Calculated properties

underdense amorphous InGaZnO₄ of density 5.53 g/cm³, Zn atom (bonded to 4 O at 1.96 to 2.10 Å), sample 2, generated by quenching, no defect introduced by HSE06 on r2SCAN geometries (remark: such values missed their lab check; a learned potential made the glass) => nuclear quadrupole coupling constant C_Q of ⁶⁷Zn -21.9 MHz